Computed values

Formula & Symmetry & Case & Functional & Work function [eV] \\
\hline
(100) Hf₆CN₅ surface & C2/m, No. 12 & 20.3 Å thick & LDA & 2.61 \\